First-principles data

- Sr3Os2Tc2O12 in C2, No. 5, pair: Os Tc: a learned potential, in random cells that it relaxed and DFT didn't MLIP ordering energy 3 meV atom⁻¹